DD-PBE0 on HSE06 geometries predicts that the sulfur-vacancy pair (S_O–V_Ga) in beta-gallium(III) oxide (charge 0, spin 1/2, on the Ga site with 4 O at a mean 1.84 Å and the O site with 3 Ga at a mean 1.87 Å, about C1 symmetry, nucleus: O with 3 Ga at 1.92 to 1.98 Å, 2.4 Å from the atom with the most spin) (remark: a lower, rearranged state exists; the sign means little, as η is near 1) has a ¹⁷O quadrupole coupling constant of -1.19 MHz.

hybrid DFT (HSE06) gives the nitrogen-lithium pair (N_O–Li_i) in α-quartz silica (space group P3221) (charge +1, spin 1/2, about C1 symmetry, nucleus: Li with 3 O at 1.94 to 1.98 Å, 1 N at 2.00 Å and 2 Si at 2.58 Å, part of the defect, 2.0 Å from the atom with the most spin) a ⁷Li Fermi contact coupling A_iso of -3.38 MHz, an axial component b of the ⁷Li hyperfine tensor (A∥ = A_iso + 2b) of 2.62 MHz, a ⁷Li quadrupolar coupling constant C_Q of -0.09 MHz, a N↑ − N↓ in the atom's Voronoi cell of 0.003 electrons and a p-orbital spin population in the atom's PAW sphere of -0.001 electrons.

transition-state theory on PBE0-D3(BJ) on r²SCAN+rVV10 geometries predicts that one Kr atom in a-GeSe2 (remark: not checked against measurements; a learned potential made the glass; uncertain by an order of magnitude or more; a real film may be far more permeable; in some cells one of the path's saddles is unconfirmed, so the barrier may be too low) has a median log10 gas permeability over 5 cells (mol·m⁻¹·s⁻¹·Pa⁻¹, dilute limit, 25 °C) of -28.6, a median log10 gas permeability over 5 cells (mol·m⁻¹·s⁻¹·Pa⁻¹, dilute limit, 200 °C) of -23.3 and a median log10 gas permeability over 5 cells (mol·m⁻¹·s⁻¹·Pa⁻¹, dilute limit, 400 °C) of -20.6.

HSE06 ΔSCF gives a Ga atom (bonded to 3 N at 1.93 to 1.96 Å; 1.9 Å from the defect's centre; 4.4 Å into the GaN from the interface) (the lower in binding energy of 2 such) at an N vacancy (charge +1; 3.4 Å into the GaN from the interface) in a stack of SiO2/GaN(1-100) (remark: atoms' shifts narrowly missed their lab check; one small model of the interface) an E_B(Ga 2p, with defect) − E_B(Ga 2p, same atom without defect) of 0.50 eV.